Within HSE06+D3(BJ), NbSn<sub>2</sub>Se<sub>6</sub> (space group C2/m, no. 12) (external pressure of 2 GPa) is found to have a density of states within about 0.2 eV of the Fermi energy of 0.117 states/eV per atom.

Within r2SCAN+D3(BJ)-ATM, CuIn5 (space group P4/mmm) (-4.5% biaxial strain in the (100) plane) is found to have a density of states within about 0.2 eV of the Fermi energy of 0.395 states/eV per atom and a mean biaxial stress (tension positive) of -2.647 GPa.

SnGe (space group C2/m) (-1.6% biaxial strain in the (001) plane) was studied in vdW-DF2, where its density of states within about 0.2 eV of the Fermi energy equals 0.034 states/eV per atom.

Ti<sub>2</sub>Cr<sub>2</sub>N<sub>3</sub> (space group I4/mmm, no. 139) was studied in MS-PBEl, where its density of states within about 0.2 eV of the Fermi energy equals 0.586 states/eV per atom.

Fe<sub>3</sub>Mn<sub>2</sub>Ni<sub>5</sub> (space group P3m1, no. 156) was studied in DFT-r2SCAN, where its density of states within about 0.2 eV of the Fermi energy equals 0.805 states/eV per atom, its electron spin polarization in an energy window around E<sub>F</sub> equals -42.00 % and its maximum local spin moment equals 3.234 μB.

In2AsSb (space group P4/nmm) (started as P4/nmm) was studied in DFT-HSE06 (remark: doubtful), where its density of states within about 0.2 eV of the Fermi energy equals 0.276 states/eV per atom.

Within LDA (VWN), TaCo<sub>2</sub>B<sub>4</sub> (space group Immm, no. 71) is found to have a density of states within about 0.2 eV of the Fermi energy of 0.281 states/eV per atom.

Within DFT-r2SCAN, HfNb<sub>2</sub>Si<sub>2</sub>C<sub>5</sub> (space group R3m, no. 160) (ε<sub>biax</sub> = -4.5% in the (0001) plane) is found to have a density of states within about 0.2 eV of the Fermi energy of 0.404 states/eV per atom, a ΔE vs. the undeformed cell of 68.38 meV per atom and a mean biaxial stress (tension positive) of -19.89 GPa.